Computed values

According to r2SCAN+rVV10, the reaction N-H* + Al(OMe)3 → N-Al(OMe)2* + MeOH (first ligand exchange) on β-Si3N4(0001) with 6.0 NH2 and 6.0 NH per nm² (1.50 nm² cell) has a product bond length r(Al–N) for the newly formed bond of 1.83 Å.
According to r2SCAN+rVV10, the reaction Al(CH3)3(g) → Al(CH3)2* + CH3* (dissociative adsorption; Al(CH3)2 goes to the N atom and CH3 to the Al atom) at two top atoms that face each other across a trough (bare Al and bare N) on AlN(10-10) clean surface (A = 1.23 nm² per surface cell) has a product-state bond length of the newly formed Al–N bond of 1.92 Å and a product-state bond length of the newly formed C–Al bond of 1.98 Å.